* MgO, (N_O–Ti_Mg) defect complex, charge +1, C4v symmetry, local vibrational mode: the only one, mainly a stretch of Ti-N: DFT-r2SCAN (remark: its lab check passed, but had no case like this) harmonic wavenumber 831 cm-1, harmonic wavenumber (¹⁵N in place of ¹⁴N at the defect's N) 811 cm-1, harmonic wavenumber (⁴⁶Ti in place of ⁴⁸Ti at a Ti 1.81 Å from the defect's N) 834 cm-1
* hydroxylated m-HfO2(-111) with 2.3 terminal and 2.3 bridging OH groups per nm², band of the C-H stretch of CH2 bonded to C and Ga (the lower in wavenumber of 2 such; one mode per cell) at the reacting site after the step O-H* + GaEt3 → O-GaEt2* + C2H6, 1.3 nm² per periodic cell: r2SCAN+rVV10 (remark: such values missed their lab check in r2SCAN+rVV10; the product may have lower forms) harmonic wavenumber 2937 cm-1, anharmonic wavenumber (Morse estimate) 2800 cm-1, harmonic wavenumber with D in place of H 2145 cm-1
* a-SiO2 surface at a coverage of 4.1 OH/nm², band of the rock of CH3 bonded to O (2 modes per cell) at the reacting site after the step O-H* + SiMe3(OMe) → O-SiMe2(OMe)* + CH4, 1.5 nm² per periodic cell: r2SCAN+rVV10 (remark: such values missed their lab check in r2SCAN+rVV10; one small patch, and a learned potential made the glass; the product may have lower forms) harmonic wavenumber (intensity-weighted mean) 1195 cm-1, harmonic wavenumber with D in place of H 925 cm-1
* 2H-MoS2, (N_S–Nb_Mo) defect complex, 2H polytype, at the measured lattice, charge -1, Cs symmetry, local vibrational mode: the 3rd highest of 4: DFT-HSE06 harmonic wavenumber 532 cm-1